Simulation summary

Calculations on wurtzite AlN with Be on 16.7% of the cation sites and Ge on 16.7% of the cation sites (stress-free, one quasi-random Al32Be8Ge8N48 cell, single domain) with r2SCAN (remark: not checked against measurements) yield a piezoelectric constant e33 of 1.10 C/m², a piezoelectric constant e31 of -0.40 C/m², a piezoelectric constant e15 of -0.20 C/m² and a piezoelectric constant e31,f of a clamped film of -0.67 C/m².
With r2SCAN, we obtain for wurtzite Al<sub>0.75</sub>Sc<sub>0.25</sub>N alloyed with Y at 8.33% of the cation sites ((0001) film, +3% epitaxial strain, one Al<sub>32</sub>Sc<sub>12</sub>Y<sub>4</sub>N<sub>48</sub> SQS supercell, single-domain state) (remark: not checked against measurements) a piezoelectric constant e33 of 3.13 C/m², a piezoelectric constant e31 of -0.63 C/m², a piezoelectric constant e15 of -0.10 C/m² and a piezoelectric constant e31,f of a clamped film of -2.85 C/m².
Calculations on Sn-doped polar orthorhombic (Pca2_1) Hf<sub>0.5</sub>Zr<sub>0.5</sub>O<sub>2</sub> with Sn on 6.25% of the cation sites and uncompensated vacancies on 1.56% of the O sites (σ = 0, Hf<sub>15</sub>Zr<sub>15</sub>Sn<sub>2</sub>O<sub>63</sub> SQS (one configuration), monodomain, direction 1 = longest axis, direction 3 = +P defined from the fluorite structure) with r2SCAN+rVV10 (remark: not checked against measurements) yield a piezoelectric constant e33 of -1.51 C/m², a piezoelectric constant e31 of -1.97 C/m², a piezoelectric constant e32 of -1.81 C/m², a piezoelectric constant e15 of -0.31 C/m² and a piezoelectric constant e24 of 0.63 C/m².
Calculations on wurtzite GaN alloyed with Sc at 8.33% of the cation sites ((0001) film, +1% epitaxial strain, one Ga<sub>44</sub>Sc<sub>4</sub>N<sub>48</sub> SQS supercell, single-domain state) with PBEsol (remark: not checked against measurements) yield a piezoelectric constant e33 of 1.12 C/m², a piezoelectric constant e31 of -0.37 C/m², a piezoelectric constant e15 of -0.23 C/m² and a piezoelectric constant e31,f of a clamped film of -0.72 C/m².
Calculations on ZrO<sub>2</sub> in the polar orthorhombic Pca2_1 structure with Sc replacing 6.25% of the cations and O vacancies on 1.56% (compensating) and 1.56% (uncompensated) of the O sites (σ = 0, Zr<sub>30</sub>Sc<sub>2</sub>O<sub>62</sub> SQS (one configuration), monodomain, direction 1 = longest axis, direction 3 = +P defined from the fluorite structure) with LDA (remark: not checked against measurements) yield a piezoelectric constant e33 of -1.78 C/m², a piezoelectric constant e31 of -0.73 C/m², a piezoelectric constant e32 of -1.46 C/m², a piezoelectric constant e15 of -0.08 C/m² and a piezoelectric constant e24 of 0.84 C/m².
With r2SCAN+rVV10, we obtain for polar orthorhombic (Pca21) HfO2 with La on 12.5% of the cation sites and compensating vacancies on 3.12% of the O sites ((001) film at 0% biaxial strain, one quasi-random Hf28La4O62 cell, single domain, axis 1 the long one and 3 along the polarization as counted from fluorite) (remark: not checked against measurements) a piezoelectric constant e33 of -0.64 C/m², a piezoelectric constant e31 of -1.01 C/m², a piezoelectric constant e32 of -1.34 C/m², a piezoelectric constant e15 of -0.03 C/m² and a piezoelectric constant e24 of 0.47 C/m².
Calculations on wurtzite AlN with Zn on 8.33% of the cation sites and Zr on 8.33% of the cation sites ((0001) film at +3% biaxial strain, one quasi-random Al40Zn4Zr4N48 cell, single domain) with r2SCAN (remark: not checked against measurements) yield a piezoelectric constant e33 of 2.44 C/m², a piezoelectric constant e31 of -0.43 C/m², a piezoelectric constant e15 of -0.11 C/m² and a piezoelectric constant e31,f of a clamped film of -1.53 C/m².
Calculations on Sr-substituted polar orthorhombic Hf<sub>0.5</sub>Zr<sub>0.5</sub>O<sub>2</sub> with Sr on 3.12% of cation sites and 1.56% of the O sites vacant to compensate it (single-domain (111) epitaxial film at +3% in-plane biaxial strain, single Zr<sub>16</sub>Hf<sub>15</sub>SrO<sub>63</sub> SQS, 1 ∥ long axis, 3 ∥ polarization defined relative to the fluorite phase) with r2SCAN+rVV10 (remark: not checked against measurements; functionals disagree widely) yield a piezoelectric constant e33 of -1.58 C/m².